Task: estimate the r²SCAN+rVV10 with HSE06 band edges result for PtS2(0001) covered by Pb(111) (remark: this method failed a lab check: a barrier's change between two metals on one substrate).
Answer: electron barrier 0.421 eV and hole barrier 0.779 eV

Q: What does r²SCAN+rVV10 with HSE06 band edges give for InAs(110) covered by Ta(110) (remark: this method failed a lab check: a barrier's change between two metals on one substrate)?
A: The electron barrier is -0.314 eV and the hole barrier is 0.605 eV.

Q: What does r²SCAN+rVV10 with HSE06 band edges give for Fm-3m Co2MnAl(100) on Pm-3m KZnF3(100) (remark: this method failed a lab check: a barrier's change between two metals on one substrate)?
A: The electron barrier is 2.91 eV and the hole barrier is 3.47 eV.

Task: estimate the r²SCAN+rVV10 with HSE06 band edges result for La2Zr2O7(110) covered by Ir(110) (remark: this method failed a lab check: a barrier's change between two metals on one substrate).
Answer: electron barrier 2.40 eV and hole barrier 3.15 eV

Q: What does r²SCAN+rVV10 with HSE06 band edges give for the CuAlO2(01−12)/Ir(111) interface?
A: The electron barrier is 2.15 eV.

Q: What does r²SCAN+rVV10 with HSE06 band edges give for monolayer WSi2N4 on Cu3Au(111) (remark: this method failed a lab check: a barrier's change between two contacts, against spectra)?
A: The electron barrier is 1.37 eV and the hole barrier is 1.33 eV.

Measurements on Rh on InP find a Schottky barrier for holes of 0.82 eV (p-type, in hydrogen atmosphere).
Task: estimate the r²SCAN with HSE06 band edges result for the Rh/InP(110) interface (remark: this method failed a lab check: a barrier's change between two contacts on one III–V crystal; this method failed a lab check: a barrier's change between two nitrides or other such compounds on Si or Ge).
Answer: electron barrier 0.358 eV and hole barrier 0.979 eV

Task: estimate the r²SCAN+rVV10 with HSE06 band edges result for monolayer GeS on Zr(10-10) (remark: the sheet didn't stay whole; this method failed a lab check: a barrier's change between two contacts, against spectra).
Answer: electron barrier 1.46 eV and hole barrier 0.939 eV

Q: What does r²SCAN+rVV10 with HSE06 band edges give for MgB4(101) covered by Ag(100), fit 2 (remark: this method failed a lab check: a barrier's change between two metals on one substrate)?
A: The electron barrier is 0.957 eV and the hole barrier is -0.283 eV.

Task: estimate the r²SCAN+rVV10 with HSE06 band edges result for cubic LaAlO3(110) covered by NiSb(10-10), fit 2 (remark: this method failed a lab check: a barrier's change between two metals on one substrate).
Answer: electron barrier 1.50 eV and hole barrier 3.37 eV

Task: estimate the r²SCAN+rVV10 with HSE06 band edges result for K2Te(110) covered by Ca(100), fit 3 (remark: this method failed a lab check: a barrier's change between two metals on one substrate).
Answer: electron barrier 0.204 eV and hole barrier 2.58 eV

Task: estimate the r²SCAN+rVV10 with HSE06 band edges result for Si2CN4(100) covered by YAg(100) (remark: this method failed a lab check: a barrier's change between two metals on one substrate).
Answer: electron barrier 2.02 eV and hole barrier 3.75 eV

Experimentally, Al on CdTe has a Schottky barrier for electrons of 0.76 eV (n-type) and a Schottky barrier for holes of 0.68 eV (interface Fermi level relative to valence band maximum).
Q: What does r²SCAN with HSE06 band edges give for the Al/CdTe(001) interface (remark: this method failed a lab check: a barrier's change between two contacts on one III–V crystal; this method failed a lab check: a barrier's change between two nitrides or other such compounds on Si or Ge)?
A: The electron barrier is 0.109 eV and the hole barrier is 1.13 eV.

Task: estimate the r²SCAN+rVV10 with HSE06 band edges result for TlInS2(0001) covered by Al(111) (remark: this method failed a lab check: a barrier's change between two metals on one substrate).
Answer: electron barrier 0.187 eV and hole barrier 0.596 eV

Q: What does r²SCAN+rVV10 with HSE06 band edges give for the KCl(001)/Co(0001) interface?
A: The electron barrier is 2.82 eV.

Q: What does r²SCAN+rVV10 with HSE06 band edges give for GaSe monolayer/Ir(100) (remark: this method failed a lab check: a barrier's change between two contacts, against spectra)?
A: The electron barrier is 1.06 eV and the hole barrier is 1.92 eV.